monoclinic Mg3CdZn2O6 (Cm), Cd_Zn[0] (site 1 of 2), 36 atoms per supercell, pure elements as reference by PBEsol+D3(BJ) (remark: doubtful: it includes the strain energy of another functional's geometry) -> energy of formation 0.76 eV